First-principles data

Q: What does DFT-r2SCAN give for BiSb2AsO6 (space group P-1)?
A: The D_calc is 5.75 g/cc, the energy relative to the most stable decomposition products is 38 meV per atom and the atomisation energy per atom is 4.07 eV per atom.

Q: What does DFT-r2SCAN give for Ba3Ir2O9 (space group P63/mmc)?
A: The D_calc is 7.30 g/cc, the energy relative to the most stable decomposition products is 35 meV per atom and the atomisation energy per atom is 5.16 eV per atom.

Q: What does r²SCAN+rVV10 give for Rb3LaO3 (space group C2/m)?
A: The D_calc is 4.25 g/cc, the energy relative to the most stable decomposition products is 94 meV per atom and the atomisation energy per atom is 4.20 eV per atom.

Task: estimate the DFT-r2SCAN result for Nb7C3N6 (space group P-31m).
Answer: D_calc 6.77 g/cc, energy relative to the most stable decomposition products 215 meV per atom, atomisation energy per atom 6.91 eV per atom and electronic DOS g(EF) 0.21 per eV per atom